4H-SiC (P63mc) with Cd on 6.25% of the C sites (3.0×10²¹ cm⁻³), periodic array of neutral dopants, site beside 4 Si (hexagonal), at the undoped r2SCAN lattice, site symmetry 3m
functional: r²SCAN
remark: not checked against measurements; the structure may be peculiar to so small a cell; another form is close in energy, and other methods may prefer it
average first-shell distance around cadmium: 2.331 angstrom
min. NN distance of Cd: 2.275 angstrom
longest first-neighbour distance around the cadmium atom: 2.349 angstrom
Cd offset from the regular lattice position: 0.04 angstrom
⟨d<sub>NN</sub>⟩ of the replaced atom in the pure host: 1.886 angstrom
average linear lattice strain if the cell were allowed to relax: 1.962 %

Si on Ga's site with added H near the interface of Al2O3 on GaN(0001), 6.1 Å into the GaN from interface 1, the Ga face, (0001), of GaN against Al2O3
functional: r²SCAN
remark: one site in one model; not checked against measurements
binding energy of H (positive for bound) referenced to the H interstitial 5.1 Å deep in GaN, E<sub>F</sub> at the conduction-band minimum of GaN: 0.53 eV

Cu 6-mer on clean Ge(100) reconstructed p(2×2) with buckled dimers, most stable configuration found, no reaction with the surface
functional: rev-vdW-DF2
remark: the same calculation in r2SCAN+rVV10 missed its lab check; an atom lies within the surface; includes the cost of raising sunken adatoms to the surface; rests on an intact structure that is metastable against reacting with the surface
energy gain per atom on clustering of isolated adatoms (positive if clustering is favourable): -0.07 eV

Ga<sub>2</sub>O<sub>3</sub> in the amorphous phase, Ga atom (neighbours O at 1.84, 1.88, 1.92 and 1.99 Å; nearest metal Ga at 2.72 Å; 1.82 Å from the defect) at an O vacancy with one H 2.5 Å away (charge 0; as H on metal; the missing O was bonded to 3 Ga; the metals nearest to the vacant site are Ga at 1.8 Å, Ga at 1.8 Å, Ga at 2.5 Å, Ga at 3.1 Å and Ga at 3.4 Å)
functional: r²SCAN
remark: not checked against measurements; a learned potential made the glass; this method's Ga and In couplings were 30 to 70% too small in two measured radicals; the isotropic part lacks core polarization; this form is never the stable one in HSE06
isotropic average Tr(A)/3 of the ⁶⁹Ga hyperfine tensor: 368 MHz
⁶⁹Ga hyperfine tensor principal component with the smallest absolute value: 345 MHz
principal value of A(⁶⁹Ga) with the second-largest magnitude: 347 MHz
gallium-69 principal hyperfine parameter A of largest magnitude: 413 MHz

gas-phase dissociative ionization e⁻ + La(NH2)(OiPr)2 → La(OiPr)2 + NH2⁺ + 2 e⁻
functional: B2GP-PLYP-D3(BJ)//ωB97X-D3(BJ)
remark: not checked against measurements
thermochemical threshold at 0 K: 14.86 eV

diamond cubic Si, substitutional technetium dopant (Tc<sub>Si</sub>), net spin moment: 2 μB for charge +1, 1 μB for charge 0
functional: r²SCAN
remark: one charge would lose its carrier to a band; this method missed its lab check
charge-state transition level (+/0) referenced to the VBM: -0.15 eV
charge-state transition level (+/0) under the CBM: 0.92 eV
expt.: Si (Fd-3m): defect level below the conduction band = 0.35 eV (for Tc, donor)

amorphous In-Ga oxide (In:Ga = 2:1), O atom (neighbours Ga at 1.82 Å (which has 5 O), In at 2.09 Å (5 O), In at 2.31 Å (6 O); 2.55 Å from the defect) at interstitial H (charge -1; as H on metal; nearest metals Ga at 1.7 Å, In at 1.9 Å, Ga at 3.0 Å, In at 3.2 Å and In at 3.4 Å)
functional: LAK ΔSCF on r2SCAN geometries
remark: not checked against measurements; a learned potential made the glass; the structure isn't a minimum in HSE06; usually not the lowest form at this charge; without the cell's charged background, about 0.2 eV higher per unit of positive charge
oxygen 1s core-level binding energy minus its mean value in the film without defects: -0.75 eV

(0001)-oriented beta-Si<sub>3</sub>N<sub>4</sub> with surface concentrations of 6.0 NH<sub>2</sub>/nm2 and 6.0 NH/nm2, reaction N-H* + TiCp(NMe2)3 → N-Ti(C5H5)(NMe2)2* + HNMe2 (first ligand exchange), simulation box cross-sectional area: 1.50 nm2
functional: HSE06-D3(BJ)//r2SCAN+rVV10
remark: r2SCAN+rVV10 missed its lab check on barriers
intrinsic activation energy (adsorbed state to transition state): 1.56 eV
transition-state energy relative to the separated reactants: 0.69 eV
reverse barrier from the adsorbed products: 0.07 eV

cubic GaAs, substitutional selenium impurity at the arsenic site (Se<sub>As</sub>), charge +1, atom: Ga with 3 As at 2.43 Å and 1 Se at 2.56 Å, 2.6 Å from the defect
functional: r2SCAN ΔSCF
remark: such values missed their lab check, which had only other elements; one k-point can split like atoms by about 0.3 eV
E<sub>B</sub>(Ga 2p) − E<sub>B</sub>(Ga 2p, perfect crystal): 0.57 eV
initial-state contribution to the Ga 2p core-level shift relative to the perfect crystal: 0.52 eV
final-state contribution to the Ga 2p core-level shift relative to the perfect crystal: 0.05 eV

non-polar orthorhombic (Pbcn) HfO2 with Sn on 6.25% of the cation sites, clamped to the polar phase's (001) plane at -2% biaxial strain, in its own lowest orientation, one quasi-random Hf30Sn2O64 cell
functional: r2SCAN+rVV10
remark: not checked against measurements
energy relative to the polar o-phase (Pca2_1) film: 5.4 meV per formula unit

amorphous InGaO_x (In/Ga = 1/1), Ga atom (neighbours O at 1.86, 1.89, 1.97 and 2.16 Å; H at 1.65 Å; nearest metal In at 2.90 Å; 1.65 Å from the defect) at an O vacancy holding two H (charge 0; as two H on metals; the missing O was bonded to 2 In and 2 Ga; nearest metals Ga at 2.2 Å, Ga at 2.2 Å, In at 2.3 Å, In at 2.8 Å and In at 3.4 Å)
functional: r²SCAN
remark: not checked against measurements; a learned potential made the glass; with the core hole its sign may differ
initial-state contribution to the Ga 1s binding energy shift from the average over Ga atoms in the defect-free film: -0.10 eV
Ga 1s binding energy shift in the initial-state approximation, relative to the same atom without the defect: 0.03 eV

the first intermediate in the aqueous cleavage of the Ge-O bond of Ge(OH)3-OGe(OH)3 (a cluster model of GeO2) by acid hydrolysis with H3O⁺, 1 further explicit water, etchant at 1 mol/L, associative path; at this point: adduct
functional: B3LYP-D4/C-PCM
length of the Ge–O bond to the leaving group: 1.785 angstrom

C-type Y<sub>2</sub>O<sub>3</sub>, vacancy-hafnium pair (V<sub>Y</sub>–Hf<sub>Y</sub>), charge -1, spin 1/2, on the Y site with 6 O at a mean 2.28 Å and the Y site with 6 O at a mean 2.28 Å, about C1 symmetry, nucleus: Y with 6 O at 2.23 to 2.32 Å, 2.3 Å from the atom with the most spin
functional: DD-PBE0 on HSE06 geometries
remark: this charge is never the stable one; the isotropic part lacks core polarization
isotropic part of the ⁸⁹Y hyperfine tensor: 6.53 MHz
A<sub>dip</sub>(⁸⁹Y) (A∥ = A<sub>iso</sub> + 2A_dip): -0.42 MHz

SiH3N(CH3)2 adsorbed on Si-terminated NbSi2(10-12) precovered with 16.3 F per nm², 1.53 nm² cell
functional: RPBE//rev-vdW-DF2
remark: the same calculation in rev-vdW-DF2 missed its lab check on clean surfaces; the surface itself rearranges; it may split as it lands; the layer has a lower arrangement that the search missed; may include a further rebuilding of the surface
binding energy to the surface (negative if bound): 0.08 eV

Ga<sub>7</sub>AlAs<sub>8</sub> (F-43m), substitutional antimony impurity at the gallium site (Sb<sub>Ga</sub>), chemically ordered alloy, 4a site, 4 As neighbors, mean bond length 2.46 Å
functional: r2SCAN with HSE06 band edges
remark: such peaks were too low in GaN
photoluminescence peak energy for radiative recombination of a conduction-band electron with the defect in charge state +2: 0.58 eV

A-type La<sub>2</sub>O<sub>3</sub>, substitutional copper impurity at the lanthanum site (Cu<sub>La</sub>), net spin moment: 2 μB for charge +2, 1 μB for charge +1
functional: HISS
remark: it has rearranged away from the named sites; the same atoms are lower as another defect
total mass-weighted distortion ΔQ (+2/+1): 3.75 amu^½ Å
maximum displacement of any atom between the q = +2 and q = +1 geometries: 0.19 angstrom